Simulation summary

DFT (PBEsol) predicts that BaSr2Lu2O6 in I4/mmm (remark: without LO-TO splitting) has a highest Γ-point phonon frequency of 641 cm^-1.

SevenNet-l3i5 (machine-learned potential) gives Ti4Co2CuIn4 in P2/m (remark: without LO-TO splitting) a highest Γ-point phonon frequency of 260 cm^-1.